Q: What does r²SCAN give for C on O's site next to Hf on Si's site in alpha-quartz SiO2 [P3221] (remark: C_O–Hf_Si(+2) may not be converged; the host may rearrange around C_O–Hf_Si(+2))?
A: The binding energy Eb ((C_O–Hf_Si) (q = +2) from C_O (q = +2) + Hf_Si (q = 0), energy released on pairing) is 1.15 eV.